Calculated properties

Task: estimate the r²SCAN result for a Zn atom (bonded to 4 O; 3.30 Å from the defect) at an O vacancy holding one H (charge -1; as H on metal; the missing O was bonded to 1 In and 2 Zn; nearest metals Zn at 1.9 Å, In at 2.2 Å, Zn at 2.4 Å, Ga at 3.0 Å and Zn at 3.5 Å) in amorphous InGaZnO4 (remark: not checked against measurements; a learned potential made the glass; metals trap two of the electrons, and in HSE06 such forms are almost never as stable as charge +1; without the cell's charged background, about 0.2 eV higher per unit of positive charge; with the core hole its sign may differ).
Answer: initial-state Zn 1s core-level shift (CLS) from the mean Zn binding energy in the defect-free film 0.23 eV and initial-state Zn 1s core-level binding energy shift relative to the same atom in the defect-free structure 0.11 eV

Task: estimate the ωB97M-V/C-PCM//B3LYP-D4 result for the aqueous oxidation of the Ge-Si bond of GeH2(OH)-SiH3 (a cluster model of SiGe) by peracetic acid (3 further explicit waters, etchant at 1 mol/L, multistep oxidation) (remark: this method missed its lab check).
Answer: Gibbs free energy of the reactant complex relative to the separated reactants at 25 °C 26.5 kJ mol⁻¹, Gibbs free energy change at 25 °C from the separated reactants to transition state 1 (Si-O bond-forming step) 81.4 kJ mol⁻¹, free energy of the intermediate before bond cleavage with respect to the isolated reactants at 25 °C 59.3 kJ mol⁻¹, Gibbs energy of the second transition state relative to the separated reactants (Ge-O forms, Ge-Si breaks, O-O breaks and 2 H transfers, 25 °C) 80.1 kJ/mol and G_rel of the product complex (25 °C, reference: infinitely separated reactants) -429.8 kJ mol⁻¹

Task: estimate the optB88-vdW//r²SCAN+rVV10 result for the reaction Mo(PhEt)2 → Mo(PhEt)* + PhEt* (Mo(PhEt)2 = bis(ethylbenzene)molybdenum) at a full inhibitor layer of pyridine (bound by pyridine → C5H4N* + ½ H2; 4.5 per nm²), less one molecule per cell, on clean (100) surface of TiN (1.78 nm² surface unit cell) (remark: not checked against measurements; from a constrained structure, not a true saddle).
Answer: activation energy from the adsorbed state 5.30 eV

Q: What does rev-vdW-DF2 give for the reaction SiH4* → SiH3* + H* on Mo(110) precovered with 8.0 O per nm² (1.12 nm² cell) (remark: not checked against measurements; the layer rearranges into a higher form than its reference, and a lower one may exist; an adsorbed state may be short-lived; it may split as it lands)?
A: The reaction energy for separately adsorbed reactants and products is 0.21 eV.

Q: What does r²SCAN+rVV10//rev-vdW-DF2 give for the Langmuir–Hinshelwood step RhF₆(a) + Al(a) → RhF₅(a) + AlF(a) on the Al/Rh-terminated (110) face of RhAl (remark: this method puts whole depositions too far uphill)?
A: The reaction energy for separately adsorbed reactants and products is -5.01 eV.

Task: estimate the r²SCAN+rVV10 result for the reaction OH* + pyrrole → NC4H4* + H2O on amorphous SiO₂ surface with an OH density of 4.1 nm⁻² (1.45 nm² surface unit cell) (remark: this method missed its lab check on barriers; an approximate top, which may be no true saddle; one patch of a glass that a learned potential made; the adsorbed and transition states count from slightly different forms of the surface; the slab has a lower form).
Answer: activation energy from the adsorbed state 1.71 eV

Q: What does HSE06 on r²SCAN geometries give for an O atom (neighbours In at 2.22 Å (which has 4 O), In at 2.23 Å (5 O), In at 2.28 Å (5 O), In at 2.48 Å (6 O); 2.76 Å from the defect) at an O vacancy holding one H (charge 0; as H on metal; the missing O was bonded to 4 In; nearest metals In at 1.9 Å, In at 2.3 Å, Zn at 2.6 Å, In at 2.8 Å and In at 2.9 Å) in amorphous In-Ga-Zn oxide (In:Ga:Zn = 10:1:1) (remark: not checked against measurements; a learned potential made the glass; it may ionize in a larger cell; this form is never the stable one in HSE06)?
A: The ¹⁷O isotropic hyperfine coupling constant is -50.3 MHz, the ¹⁷O hyperfine principal value (smallest in magnitude) is -34.0 MHz, the ¹⁷O hyperfine principal value (intermediate in magnitude) is -34.6 MHz and the largest-magnitude principal component of the oxygen-17 hyperfine interaction is -82.2 MHz.

Q: What does rev-vdW-DF2 give for a 6-atom Ag cluster on monolayer 1T-HfS2 (unreacted with the surface) (remark: the same calculation in r2SCAN+rVV10 missed its lab check)?
A: The energy of the heaped or upright form less the flat-lying form is -0.31 eV.

Task: estimate the RPBE//rev-vdW-DF2 result for the loss of one N(CH₃)₂ ligand from Al(N(CH₃)₂)2(Me-amd)* to give Al(N(CH₃)₂)(Me-amd)* + N(CH₃)₂* on NiAl(110) (Al/Ni-terminated) (Me-amd: N,N'-dimethylacetamidinate) (remark: this method puts whole depositions too far uphill).
Answer: reaction energy for separately adsorbed reactants and products -0.46 eV

Task: estimate the HSE06 (partly with r²SCAN force constants) + T-matrix and Boltzmann transport result for an Al substitutional (AlC) in carbon (Fd-3m) (charge state +1, 2 unpaired electrons, free-carrier scattering neglected, defect concentration 1 × 10²⁰ cm⁻³) (remark: the same calculation in r2SCAN missed its lab check on dopants that give free carriers; leaves out scattering by the defect's spin or reorientation; rough, as its spin state depends on the k-points).
Answer: lattice thermal conductivity suppression (1 − κ_L/κ_L,0) at room temperature 73 % and added lattice thermal resistivity Δ(1/κ_L) at room temperature 1.0 m K/kW

Q: What does HSE give for the complex formed by a Mg-on-Al substitution and a vacancy on the O sublattice (MgAl–VO) in α-aluminium oxide (R-3c) (charge 0, spin 1/2, about C1 symmetry, nucleus: Al with 5 O at 1.80 to 1.96 Å, 2.91 Å from the atom with the most spin)?
A: The quadrupole coupling constant C_Q(²⁷Al) is 4.48 MHz, the quadrupolar asymmetry parameter η_Q is 0.28, the Voronoi atomic spin population ρ is 0.139 electrons, the integrated s spin density inside the atomic PAW sphere is 0.006 electrons, the N_p↑ − N_p↓ in the atom's PAW sphere is 0.015 electrons and the d-projected spin magnetization within the atom's PAW sphere is 0.010 electrons.

Q: What does rev-vdW-DF2 with spin-orbit coupling give for monolayer GaSe-type AlS on a polar monolayer of CuInP2S6 (√3×√3 on 1×1 cells, rotated by 30°, the polar layer strained to fit, as the polar layer's dipole switches from away from GaSe-type AlS to toward it) (remark: not checked against measurements)?
A: The change in the conduction band offset (GaSe-type AlS's edge minus the polar layer's) is -0.575 eV and the change in the mean electrostatic potential at GaSe-type AlS's atoms relative to the polar layer's is 0.490 V.

Task: estimate the r²SCAN + T-matrix and Boltzmann transport result for a Nb-on-Zn substitution (NbZn) in wurtzite zinc monoxide (P6₃mc) (+3 charge state, 1 × 10²⁰ defects per cm³, excluding phonon scattering by free carriers) (remark: this method missed its lab check on dopants that give free carriers; the defect's scattering is probably a little low; the change in the bonds probably reaches beyond the atoms calculated; the longest shear waves are probably too slow).
Answer: mean phonon-defect scattering rate at 0.5 THz (force-constant perturbation only) 0.52 ns⁻¹ and mean phonon-defect scattering rate at 1 THz (force-constant perturbation only) 4.9 ns⁻¹

Q: What does rev-vdW-DF2 give for TiF₄* on Si-terminated TiSi₂(021) (C49 phase, cell with a < c < b) (remark: this method missed its lab check on binding energies)?
A: The harmonic ΔG_ads at 200 °C, 10 Pa is 0.83 eV, the harmonic ΔG_ads at 300 °C, 10 Pa is 1.04 eV and the harmonic ΔG_ads at 400 °C, 10 Pa is 1.26 eV.

Q: What does r²SCAN+rVV10 give for a free-standing (101) film of 8 cation layers cut from polar orthorhombic (Pca21) Hf0.5Zr0.5O2 (polar axis c, Hf and Zr in alternate planes, with 1 × (NH2⁻ added on the positive face and H⁺ added on the negative face) per 37 Å² cell) (remark: not checked against measurements; sensitive to the arrangement of H)?
A: The difference in vacuum energy level, positively poled face minus negatively poled face is 0.42 eV and the ionisation energy change ΔIE from the bare film (bulk band-edge reference, two-face average) is -0.35 eV.

Task: estimate the ωB97X-D3(BJ) result for gaseous SnCl3Br⁻ (doublet, anion of: bromotrichlorotin).
Answer: stockholder (Hirshfeld) charge on Sn 0.33 e, min. signed Hirshfeld charge on one Cl atom -0.36 e, highest net charge on an individual chlorine atom from Hirshfeld population analysis -0.31 e, stockholder (Hirshfeld) charge on Br -0.36 e, unpaired spin population on tin from Hirshfeld analysis 0.38 and lowest Hirshfeld atomic spin density among the Cl atoms 0.07

Q: What does LAK ΔSCF on r²SCAN geometries give for a Hf atom (bonded to 7 O at 2.02 to 2.32 Å; 3.1 Å from the defect's centre; 3.1 Å into the amorphous HfO2 from the electrode's outer plane) at Al on N's site (0.7 Å outside the electrode's outer plane) in a stack of metal-insulator-metal stack (amorphous HfO₂, TiN(001) electrodes, O excess of 5.2 atoms/nm²) (remark: atoms' shifts narrowly missed their lab check; one small model of the interface; the stack has a lower, rebuilt form; includes a wider rearrangement of the stack; atoms move off their sites; the frozen core made Hf's shifts 21% too large in test molecules)?
A: The E_B(Hf 4f, with defect) − E_B(Hf 4f, same atom without defect) is -0.09 eV.

Task: estimate the GGA-PBEsol result for Ag_3/GaAs(110) (clean surface) (lowest-energy geometry found, no chemical reaction with the support) (remark: the same calculation in r2SCAN+rVV10 missed its lab check).
Answer: energy gain per atom on clustering of isolated adatoms (positive if clustering is favourable) 0.46 eV, ΔE for detaching one adatom to infinite separation on the surface 0.48 eV, energy per atom above the bulk-metal reference 0.74 eV and per-atom atomization energy of the supported cluster, to free atoms and the bare surface 2.34 eV

Task: estimate the LAK on r²SCAN geometries result for a Ga atom (bonded to 5 O; 3.54 Å from the defect) at an O vacancy holding two H (charge 0; as two H on metals; the missing O was bonded to 3 Ga; nearest metals Ga at 1.7 Å, Ga at 1.9 Å, Ga at 2.1 Å, Ga at 2.9 Å and Ga at 3.2 Å) in Ga₂O₃ with an amorphous structure (remark: such values missed their lab check; a learned potential made the glass).
Answer: ⁷¹Ga quadrupole coupling constant (C_Q) -18.2 MHz

Task: estimate the B2GP-PLYP-D3(BJ)//ωB97X-D3(BJ) result for HfCl₃(NH₃) → HfCl₃ + NH₃ (gas phase) (remark: not checked against measurements).
Answer: BDE(0 K) 1.02 eV

Q: What does r²SCAN give for an O atom (bonded to 2 Ga and 2 Zn; 2.54 Å from the defect) at interstitial H (charge -1; as H on metal; nearest metals Zn at 1.7 Å, Zn at 1.9 Å, Ga at 2.4 Å, Ga at 3.2 Å and Zn at 3.3 Å) in amorphous GaZnO_x (Ga/Zn = 1/1) (remark: not checked against measurements; a learned potential made the glass; usually not the lowest form at this charge; without the cell's charged background, about 0.2 eV higher per unit of positive charge; with the core hole its sign may differ)?
A: The initial-state O 1s core-level shift (CLS) from the mean O binding energy in the defect-free film is 0.03 eV and the initial-state O 1s core-level binding energy shift relative to the same atom in the defect-free structure is -0.26 eV.

Task: estimate the r²SCAN result for boron segregated at the Ru(0001)∥Si-terminated 3C-SiC(111) coincidence interface (area per solute 0.76 nm², supercell with 4:3 surface cells, rotation angle 30°, in-plane strains in SiC of 1.4% and 1.4%) (remark: this method missed its lab check; an idealized interface, with no sites tried inside the SiC; a lower, rearranged form isn't counted; includes a transfer of charge that parted faces wouldn't have).
Answer: Rice-Wang embrittlement energy per solute atom, signed negative for embrittlers and positive for cohesion enhancers, solute ending up on the SiC fracture surface -0.10 eV and ΔW_sep (solute on the SiC fracture surface) -0.02 J m-2

Q: What does transition-state theory on ωB97M-V//r²SCAN+rVV10 give for the reaction CoCp(CO)2 → CoC7H5O2* (in which the surface's Si-N bond parts; CoCp(CO)2 = dicarbonyl(cyclopentadienyl)cobalt) on amorphous Si₃N₄ with 4.3 NH₂ and 4.3 NH per 100 Å² of surface (1.16 nm² slab cell, gas phase at 10 Pa) (remark: r2SCAN+rVV10 missed its lab check on sticking probabilities; its edge-sharing tetrahedra may be unusually reactive; one patch of a glass that a learned potential made; the product can fall back, so it assumes a further step that takes 1 s; the slab has a lower form; with estimated vibrations)?
A: The log10 of the net rate per site in s⁻¹ at 150 °C, ignoring competing reactions is -14.7, the log10 of the net rate per site in s⁻¹ at 250 °C, ignoring competing reactions is -12.4, the log10 of the net rate per site in s⁻¹ at 350 °C, ignoring competing reactions is -10.9 and the log10 of the net rate per site in s⁻¹ at 450 °C, ignoring competing reactions is -11.0.

Task: estimate the HSE result for near-interface oxygen vacancy in a-Al₂O₃/a-InGaZn₄O₇ (6.4 Å from interface 1 in a-InGaZn₄O₇, coordinated by 1 Ga, 1 In and 2 Zn) (remark: one site in one model).
Answer: net spin magnetic moment in charge state 0 0.00 μB and d_min(Zn–Zn) across the vacancy, q = 0 3.06 Å

Task: estimate the RPBE//PBE0-D3(BJ) result for the gas-phase reaction Al(CH3CH(CH2)CH3)2I → Al(CH3CH(CH2)CH3)(CH3)I + CH3CHCH2 (remark: the same calculation in ωB97M-V missed its lab check on main-group barriers).
Answer: activation enthalpy at 298 K (one step) 135.8 kJ mol⁻¹

Task: estimate the HSE06 on r²SCAN geometries result for a Ga atom (bonded to 5 O; 2.57 Å from the defect) at interstitial H (charge +1; as a hydroxyl; nearest metals Ga at 2.5 Å, Ga at 2.6 Å, Ga at 2.6 Å, In at 2.8 Å and In at 2.9 Å) in amorphous In-Ga oxide (In:Ga = 2:1) (remark: such values missed their lab check; a learned potential made the glass).
Answer: ⁷¹Ga quadrupole coupling constant (C_Q) -5.2 MHz

Task: estimate the rev-vdW-DF2 result for Ti on Mo's site in free-standing monolayer 2H-MoSe2 (remark: such values missed their lab check).
Answer: (+/0) charge transition level above the VBM -0.19 eV, (+/0) charge transition level below the CBM 1.68 eV, (+1/0) transition level referenced to vacuum -5.72 eV, (0/-) charge transition level above the VBM 0.55 eV, (0/-) charge transition level below the CBM 0.94 eV and (0/-1) transition level referenced to vacuum -4.98 eV

Q: What does scalar-relativistic r²SCAN give for a free pair of neutral rubidium and strontium atoms (lowest-energy electronic solution found, classical scattering integral over the repulsive part of the pair potential, Rb impact on Sr at rest, energy as E_lab) (remark: not checked against measurements)?
A: The nuclear stopping cross section at 198 eV is 526 eV Å², the nuclear stopping cross section at 593 eV is 921 eV Å², the nuclear stopping cross section at 1975 eV is 1550 eV Å² and the nuclear stopping cross section at 5926 eV is 2440 eV Å².

Task: estimate the HSE result for the complex formed by an Al substitutional and an Au substitutional (AlSi–AuSi) in diamond cubic elemental silicon (Fd-3m) (charge +1, spin 1/2, about Cs symmetry, nucleus: Si with 4 Si at 2.33 to 2.36 Å, 6.17 Å from the atom with the most spin, mean of 2 alike) (remark: the isotropic part lacks core polarization).
Answer: eigenvalue of A(²⁹Si) closest to zero -2.24 MHz, ²⁹Si hyperfine parameter A_2 (principal values ordered by magnitude) -3.02 MHz and largest-magnitude principal component of A(²⁹Si) -14.8 MHz

Q: What does r²SCAN-D4//ωB97X-D3(BJ) give for the gas-phase dissociative ionization e⁻ + TaCl3(NEtMe) → TaCl3 + NEtMe⁺ (rearranged) + 2 e⁻ (remark: not checked against measurements; a ground state's spin is unsure)?
A: The thermochemical reaction threshold ΔE(0 K) is 9.07 eV.

Task: estimate the HSE result for an O-on-P substitution (OP) in zinc-blende gallium monophosphide (F-43m) (overall spin moment 1 μB when the defect charge is 0, 0 μB when it is -1).
Answer: (0/-) charge transition level above the VBM 1.48 eV and (0/-) charge transition level below the CBM 0.78 eV

Task: estimate the r²SCAN result for an O atom (bonded to 3 Ga; 3.75 Å from the defect) at interstitial H (charge +1; as a hydroxyl; nearest metals Ga at 2.3 Å, Ga at 2.4 Å, Ga at 2.5 Å, Ga at 2.8 Å and Ga at 3.4 Å) in amorphous InGaO_x (In/Ga = 1/5) (remark: such values missed their lab check; a learned potential made the glass; includes a lasting rearrangement of the glass).
Answer: C_Q(¹⁷O) 6.12 MHz and η_Q 0.29